Formula, Symmetry, Case, Theory, Remark, Result
ordered Mg0.75Zn0.25O, #221, -, r²SCAN+rVV10, -, calculated Kane energy parameter of the lowest vertical band-to-band transition 9.51 eV
Zn2NiTa2O8, C2/c, -, DFT (r2SCAN), -, calculated Kane energy parameter of the lowest vertical band-to-band transition 0.03 eV
Ni2InNbO6, #146, "gap: HSE06, wavelength: 589, thickness: 500", r²SCAN+U, -, calculated Kane energy parameter of the lowest vertical band-to-band transition 0.02 eV
mercurous tungstate (Hg2WO4), #15, "gap: G0W0, wavelength: 589, thickness: 500", DFT (r2SCAN), -, calculated Kane energy parameter of the lowest vertical band-to-band transition 1.71 eV
γ-silver tungstate, #227, "gap: HSE06, wavelength: 589, thickness: 500", DFT (r2SCAN), -, calculated Kane energy parameter of the lowest vertical band-to-band transition 0.00 eV
Nd4Ni3MnO12, #2, "gap: HSE06, wavelength: 633, thickness: 200", r²SCAN+U, 4f levels left out, calculated Kane energy parameter of the lowest vertical band-to-band transition 0.42 eV
chalcopyrite zinc tin phosphide, #122, "gap: HSE06, wavelength: 589, thickness: 500", r²SCAN+rVV10, -, calculated Kane energy parameter of the lowest vertical band-to-band transition 12.62 eV
cubic zirconium vanadate, #205, -, r²SCAN+U, -, calculated Kane energy parameter of the lowest vertical band-to-band transition 0.00 eV; calculated offset of the absorption edge above Eg 0.14 eV; Δn(589 nm) 0.000; index of refraction at 589 nm 2.20
LaCrOSe2, #62, -, DFT (r2SCAN), -, calculated Kane energy parameter of the lowest vertical band-to-band transition 1.84 eV
cubic perovskite barium zirconate, -, "gap: HSE06, wavelength: 589, thickness: 500", DFT (r2SCAN), -, calculated Kane energy parameter of the lowest vertical band-to-band transition 0.78 eV
ZnAl2O4 spinel, Fd-3m, -, DFT (r2SCAN), -, calculated Kane energy parameter of the lowest vertical band-to-band transition 8.39 eV
Ca2BiO2(AsO4), #36, -, DFT (r2SCAN), -, calculated Kane energy parameter of the lowest vertical band-to-band transition 0.02 eV